Simulation summary

Compound; Symmetry; Case; Functional; Result
Co1 Cr3; Pm3̄n; +0.8% uniaxial deformation along [001]; GGA-PBEsol; "N(E) within ~0.2 eV of EF 1.449 states/eV per atom; spin polarization near EF -9.29 %; largest single-site spin moment (m_max) 0.684 μ_B; magneto-crystalline anisotropy energy per atom (positive values indicate an easy axis) -0.003 meV per atom; magneto-crystalline anisotropy energy (MAE) per volume (positive values favour an easy axis) -0.051 MJ/m³; orbital part of the moment on the most strongly magnetic element 0.035 μ_B"
Al3 Ge2 La2 Lu1 Ni1; Amm2; -; r2SCAN+rVV10; N(E) within ~0.2 eV of EF 0.459 states/eV per atom
Ag1 Cd4 Cu1; C2/m; constrained to the AgCuZn₄ lattice; r2SCAN meta-GGA; N(E) within ~0.2 eV of EF 0.183 states/eV per atom
Au1 Cu1 Ni6; P2/m; -; LAK; "N(E) within ~0.2 eV of EF 0.705 states/eV per atom; spin polarization near EF -58.84 %; largest single-site spin moment (m_max) 0.842 μ_B"